r²SCAN run on Ti-Mo-Au compound Ti2MoAu in P4/mmm, No. 123 finished: ρλ figure of merit along the worst transport axis = 12.0 ×10⁻¹⁶ Ω m²
r2SCAN+rVV10 run on cesium sodium antimonide Cs3Na2Sb4 in C2/m, No. 12 finished: volume per atom = 41 Å³/atom